According to r2SCAN, LaSF (Pnma) has an electrons per atom (filled shells, F 2p) of 5.5 and a band centre from the valence band top (filled shells, F 2p) of -4.65 eV. According to r2SCAN+rVV10, CsBeScTe3 (Cmcm, No. 63) has an electrons per atom (filled shells, Te 5p) of 4.6 and a band centre from the valence band top (filled shells, Te 5p) of -2.33 eV. At the r2SCAN+U level, BaSrYWO6 (P-1, No. 2) shows an electrons per atom (filled shells, Ba 5p) of 5.9, a band centre from the valence band top (filled shells, Ba 5p) of -12.68 eV, an electrons per atom (filled shells, Y 4d) of 1.3, a band centre from the valence band top (filled shells, Y 4d) of -4.51 eV, an electrons per atom (filled shells, W 5d) of 3.2 and a band centre from the valence band top (filled shells, W 5d) of -5.22 eV. According to r2SCAN, Pt6Cu5B (Immm, No. 71) has an electrons per atom (filled shells, Pt 5d) of 9.1, a band centre from the Fermi level (filled shells, Pt 5d) of -3.31 eV, an electrons per atom (filled shells, Cu 3d) of 9.7, a band centre from the Fermi level (filled shells, Cu 3d) of -2.38 eV, an electrons per atom (filled shells, B 2p) of 2.5 and a band centre from the Fermi level (filled shells, B 2p) of -5.15 eV. At the r2SCAN+rVV10 level, PbCdZnCl6 (P-31c, No. 163) shows an electrons per atom (filled shells, Pb 6s) of 2.0, a band centre from the valence band top (filled shells, Pb 6s) of -5.96 eV, an electrons per atom (filled shells, Pb 6p) of 1.2, an electrons per atom (filled shells, Cd 4d) of 10, a band centre from the valence band top (filled shells, Cd 4d) of -6.96 eV and an electrons per atom (filled shells, Zn 3d) of 10. At the r2SCAN level, CaAg2As2 (I4/mmm, No. 139) shows an electrons per atom (filled shells, Ag 4d) of 9.8, a band centre from the Fermi level (filled shells, Ag 4d) of -5.20 eV, an electrons per atom (filled shells, As 4s) of 1.8, a band centre from the Fermi level (filled shells, As 4s) of -11.37 eV, an electrons per atom (filled shells, As 4p) of 4.1 and a band centre from the Fermi level (filled shells, As 4p) of -3.55 eV. At the r2SCAN+rVV10 level, CuN4S4Cl2 (Pnma) shows an electrons per atom (filled shells, Cu 3d) of 9.3, a band centre from the valence band top (filled shells, Cu 3d) of -2.14 eV, an electrons per atom (filled shells, N 2p) of 3.8, a band centre from the valence band top (filled shells, N 2p) of -3.55 eV, an electrons per atom (filled shells, S 3p) of 3.1 and a band centre from the valence band top (filled shells, S 3p) of -4.50 eV. At the r2SCAN level, V4AlSn (Cmmm, No. 65) shows an electrons per atom (filled shells, Sn 5p) of 3.0 and a band centre from the Fermi level (filled shells, Sn 5p) of -3.45 eV. According to r2SCAN, Ca2N (Fd-3m) has an electrons per atom (filled shells, N 2p) of 4.9 and a band centre from the Fermi level (filled shells, N 2p) of -2.44 eV. At the r2SCAN level, Y4Cu7O16 (P-1, No. 2) shows an electrons per atom (filled shells, Y 4d) of 1.1, a band centre from the valence band top (filled shells, Y 4d) of -3.62 eV, an electrons per atom (filled shells, Cu 3d) of 9.1, a band centre from the valence band top (filled shells, Cu 3d) of -3.60 eV, an electrons per atom (filled shells, O 2p) of 4.9 and a band centre from the valence band top (filled shells, O 2p) of -3.39 eV. According to r2SCAN, Cu2GeF6 (P4_2/mnm, No. 136) has an electrons per atom (filled shells, F 2p) of 5.6 and a band centre from the Fermi level (filled shells, F 2p) of -7.06 eV. According to r2SCAN+rVV10, PtS6Cl2 (P-1) has an electrons per atom (filled shells, Pt 5d) of 8.6, a band centre from the valence band top (filled shells, Pt 5d) of -2.52 eV, an electrons per atom (filled shells, S 3p) of 4.0, an electrons per atom (filled shells, Cl 3p) of 5.4 and a band centre from the valence band top (filled shells, Cl 3p) of -2.70 eV. According to r2SCAN, Ba3SrTe2O9 (P-3m1, No. 164) has an electrons per atom (filled shells, Ba 5p) of 5.9, a band centre from the Fermi level (filled shells, Ba 5p) of -13.72 eV, an electrons per atom (filled shells, Te 5s) of 1.1, a band centre from the Fermi level (filled shells, Te 5s) of -9.87 eV, an electrons per atom (filled shells, Te 5p) of 1.5 and a band centre from the Fermi level (filled shells, Te 5p) of -6.97 eV. At the r2SCAN level, Ba3Pd4In4 (Immm) shows an electrons per atom (filled shells, In 5p) of 2.3 and a band centre from the Fermi level (filled shells, In 5p) of -2.35 eV. According to r2SCAN, LuCoSn (Pnma, No. 62) has an electrons per atom (filled shells, Lu 5d) of 2.3, a band centre from the Fermi level (filled shells, Lu 5d) of -2.47 eV, an electrons per atom (filled shells, Lu 4f) of 14, a band centre from the Fermi level (filled shells, Lu 4f) of -4.93 eV, an electrons per atom (filled shells, Co 3d) of 7.8 and a band centre from the Fermi level (filled shells, Co 3d) of -2.08 eV. According to r2SCAN, TiNiCu (I4mm, No. 107) has an electrons per atom (filled shells, Ti 3d) of 3.0, a band centre from the Fermi level (filled shells, Ti 3d) of -2.38 eV, an electrons per atom (filled shells, Ni 3d) of 8.8, a band centre from the Fermi level (filled shells, Ni 3d) of -2.16 eV, an electrons per atom (filled shells, Cu 3d) of 9.6 and a band centre from the Fermi level (filled shells, Cu 3d) of -3.63 eV. According to r2SCAN, LaY2Sn (P4/mmm, No. 123) has an electrons per atom (filled shells, La 5d) of 2.5, a band centre from the Fermi level (filled shells, La 5d) of -1.47 eV, an electrons per atom (filled shells, La 4f) of 0.1, a band centre from the Fermi level (filled shells, La 4f) of -0.94 eV, an electrons per atom (filled shells, Y 4d) of 2.0 and a band centre from the Fermi level (filled shells, Y 4d) of -1.37 eV. According to r2SCAN+rVV10, Fr2Sb3 (Fmmm, No. 69) has an electrons per atom (filled shells, Sb 5s) of 1.7, a band centre from the valence band top (filled shells, Sb 5s) of -9.08 eV, an electrons per atom (filled shells, Sb 5p) of 3.7 and a band centre from the valence band top (filled shells, Sb 5p) of -2.26 eV. According to r2SCAN+rVV10, Y5BiTe4 (I4/mmm, No. 139) has an electrons per atom (filled shells, Y 4d) of 2.2, an electrons per atom (filled shells, Bi 6s) of 1.6, a band centre from the Fermi level (filled shells, Bi 6s) of -11.63 eV, an electrons per atom (filled shells, Bi 6p) of 3.9, a band centre from the Fermi level (filled shells, Bi 6p) of -3.04 eV and an electrons per atom (filled shells, Te 5s) of 1.6. According to r2SCAN, Ba2CuAg (Amm2, No. 38) has an electrons per atom (filled shells, Ba 5p) of 6.0, a band centre from the Fermi level (filled shells, Ba 5p) of -14.42 eV, an electrons per atom (filled shells, Cu 3d) of 9.9, a band centre from the Fermi level (filled shells, Cu 3d) of -2.68 eV, an electrons per atom (filled shells, Ag 4d) of 9.9 and a band centre from the Fermi level (filled shells, Ag 4d) of -5.10 eV. At the r2SCAN level, BaSmCuS3 (Cmcm, No. 63) shows an electrons per atom (filled shells, Ba 5p) of 6.0, a band centre from the valence band top (filled shells, Ba 5p) of -12.79 eV, an electrons per atom (filled shells, Sm 5d) of 2.0, an electrons per atom (filled shells, Cu 3d) of 9.7, a band centre from the valence band top (filled shells, Cu 3d) of -1.69 eV and an electrons per atom (filled shells, S 3p) of 5.0. At the r2SCAN+rVV10 level, GeN2I2 (C2/m, No. 12) shows an electrons per atom (filled shells, Ge 4s) of 2.0, a band centre from the valence band top (filled shells, Ge 4s) of -6.43 eV, an electrons per atom (filled shells, Ge 4p) of 1.6, a band centre from the valence band top (filled shells, Ge 4p) of -2.96 eV, an electrons per atom (filled shells, N 2p) of 3.0 and a band centre from the valence band top (filled shells, N 2p) of -6.01 eV. At the r2SCAN+U level, CuPd3O6 (P1) shows an electrons per atom (filled shells, Cu 3d) of 9.2, a band centre from the valence band top (filled shells, Cu 3d) of -4.13 eV, an electrons per atom (filled shells, Pd 4d) of 8.1, a band centre from the valence band top (filled shells, Pd 4d) of -3.52 eV, an electrons per atom (filled shells, O 2p) of 4.9 and a band centre from the valence band top (filled shells, O 2p) of -4.03 eV. According to r2SCAN, LaAg4 (I4/mmm, No. 139) has an electrons per atom (filled shells, La 5d) of 2.4, a band centre from the Fermi level (filled shells, La 5d) of -2.22 eV, an electrons per atom (filled shells, La 4f) of 0.1, a band centre from the Fermi level (filled shells, La 4f) of -2.48 eV, an electrons per atom (filled shells, Ag 4d) of 9.8 and a band centre from the Fermi level (filled shells, Ag 4d) of -4.89 eV. At the r2SCAN+rVV10 level, La2SnTe (R-3m, No. 166) shows an electrons per atom (filled shells, La 5d) of 2.0, a band centre from the Fermi level (filled shells, La 5d) of -1.94 eV, an electrons per atom (filled shells, La 4f) of 0.1, a band centre from the Fermi level (filled shells, La 4f) of -1.31 eV, an electrons per atom (filled shells, Sn 5s) of 1.4 and a band centre from the Fermi level (filled shells, Sn 5s) of -6.38 eV. According to r2SCAN, Ti12Sb3Te (Pmmm, No. 47) has an electrons per atom (filled shells, Ti 3d) of 3.1, a band centre from the Fermi level (filled shells, Ti 3d) of -1.32 eV, an electrons per atom (filled shells, Sb 5s) of 1.5, a band centre from the Fermi level (filled shells, Sb 5s) of -10.68 eV, an electrons per atom (filled shells, Sb 5p) of 3.8 and a band centre from the Fermi level (filled shells, Sb 5p) of -4.12 eV. At the r2SCAN level, La3Ni4Ga4 (I-43m, No. 217) shows an electrons per atom (filled shells, Ga 4s) of 1.2, a band centre from the Fermi level (filled shells, Ga 4s) of -6.51 eV, an electrons per atom (filled shells, Ga 4p) of 2.2 and a band centre from the Fermi level (filled shells, Ga 4p) of -2.34 eV. According to r2SCAN, CaNi5Si3 (Cmcm, No. 63) has an electrons per atom (filled shells, Ni 3d) of 8.9, a band centre from the Fermi level (filled shells, Ni 3d) of -2.33 eV, an electrons per atom (filled shells, Si 3p) of 3.2 and a band centre from the Fermi level (filled shells, Si 3p) of -3.90 eV. At the r2SCAN level, Pd5PtIn6 (Cmmm, No. 65) shows an electrons per atom (filled shells, In 5p) of 2.1 and a band centre from the Fermi level (filled shells, In 5p) of -4.05 eV. According to r2SCAN, CeHf7O16 (P-1, No. 2) has an electrons per atom (filled shells, Ce 5d) of 1.4, a band centre from the valence band top (filled shells, Ce 5d) of -3.18 eV, an electrons per atom (filled shells, Ce 4f) of 0.9, a band centre from the valence band top (filled shells, Ce 4f) of -1.49 eV, an electrons per atom (filled shells, Hf 5d) of 1.6 and a band centre from the valence band top (filled shells, Hf 5d) of -3.28 eV. According to r2SCAN, WPd6Ag (P4/mmm) has an electrons per atom (filled shells, W 5d) of 4.6, a band centre from the Fermi level (filled shells, W 5d) of -3.58 eV, an electrons per atom (filled shells, Pd 4d) of 9.3, a band centre from the Fermi level (filled shells, Pd 4d) of -3.01 eV, an electrons per atom (filled shells, Ag 4d) of 9.8 and a band centre from the Fermi level (filled shells, Ag 4d) of -4.22 eV. According to r2SCAN, TaCrP (P4/nmm, No. 129) has an electrons per atom (filled shells, Ta 5d) of 4.2, a band centre from the Fermi level (filled shells, Ta 5d) of -3.44 eV, an electrons per atom (filled shells, Cr 3d) of 5.3, a band centre from the Fermi level (filled shells, Cr 3d) of -2.63 eV, an electrons per atom (filled shells, P 3p) of 3.6 and a band centre from the Fermi level (filled shells, P 3p) of -5.80 eV.